Computed values

GGA-PBEsol predicts that W3VS7Te (space group P3m1) (no spin) (remark: doubtful: it includes the strain energy of another functional's geometry) has an energy relative to the solution obtained from ferromagnetic initial spins of 38.07 meV per V atom.
LDA+U predicts that In2VF6 (space group C2/m, No. 12) (NM calculation) (remark: doubtful: it includes the strain energy of another functional's geometry) has an energy relative to the solution obtained from ferromagnetic initial spins of 1143 meV per V atom.